Calculated properties

Crystal & Space group & Case & Functional & Remark & Result & experiment \\
\hline
Hg2Zn3Se3Te2 & R3m & - & r2SCAN meta-GGA & - & lattice parameter a 4.264 Å; c-axis lattice parameter 52.77 Å; density ρ 6.531 g/cm³; ⟨dNN⟩ 2.574 Å & - \\
Hf2ZrVMn2Si4 & Cm, no. 8 & - & r2SCAN meta-GGA & - & lattice parameter a 9.560 Å; b-axis lattice constant 3.908 Å; c-axis lattice parameter 9.284 Å; density ρ 7.875 g/cm³; ⟨dNN⟩ 2.429 Å; lattice angle β of the conventional cell 118.7 degrees & - \\
ordered Ga0.875Al0.125Te0.25Se0.75 & P3m1, no. 156 & under an applied pressure of 4 GPa & HSE06+D3 & - & lattice parameter a 3.756 Å; c-axis lattice parameter 30.88 Å; density ρ 5.476 g/cm³; ⟨dNN⟩ 2.443 Å; distance from selenium to the closest atom in its first coordination shell 2.429 Å; longest Se bond length in the first coordination shell 2.448 Å & - \\
Rh21NiPt2 & Immm, no. 71 & - & r2SCAN meta-GGA & - & lattice parameter a 5.383 Å; b-axis lattice constant 7.599 Å; c-axis lattice parameter 16.14 Å; density ρ 13.13 g/cm³; ⟨dNN⟩ 2.668 Å & - \\
ordered Al0.25In0.75Br3 & C2, no. 5 & - & HSE06+D3 & - & lattice parameter a 13.27 Å; b-axis lattice constant 11.60 Å; c-axis lattice parameter 6.685 Å; density ρ 4.365 g/cm³; ⟨dNN⟩ 2.607 Å; lattice angle β of the conventional cell 100.2 degrees & - \\
ordered Sr0.5Ca0.5Mg2Al2N4 & P1, no. 1 & under biaxial strain of +0.75% in the (001) plane & HSE06 hybrid DFT & - & lattice parameter a 6.028 Å; b-axis lattice constant 6.038 Å; c-axis lattice parameter 6.554 Å; density ρ 3.355 g/cm³; ⟨dNN⟩ 2.004 Å; distance from strontium to the closest atom in its first coordination shell 2.663 Å & - \\
magnesium metasilicate post-perovskite & - & under biaxial strain of -3% in the (001) plane & HSE06 hybrid DFT & - & lattice parameter a 2.599 Å; b-axis lattice constant 8.808 Å; c-axis lattice parameter 6.726 Å; density ρ 4.330 g/cm³; ⟨dNN⟩ 1.815 Å; distance from silicon to the closest atom in its first coordination shell 1.763 Å & unstrained MgSiO3 (phase not stated): density 3.19 g/cm³ (monoclinic) \\
ScTi2Cr3 & P4/mmm & +3.6% biaxial strain in the (001) plane & DFT (PBEsol) & doubtful & lattice parameter a 3.199 Å; c-axis lattice parameter 9.199 Å; density ρ 5.232 g/cm³; ⟨dNN⟩ 2.703 Å; distance from chromium to the closest atom in its first coordination shell 2.659 Å; longest Cr bond length in the first coordination shell 3.199 Å & - \\